LiBiO₂ (P-6m2, hexagonal) by r2SCAN+D3(BJ) (remark: doubtful) → CBM effective mass 1.86 m₀
LaYGa₂O₆ (P4/mmm, tetragonal), at p = 6 GPa by PBEsol → CBM effective mass 0.51 m₀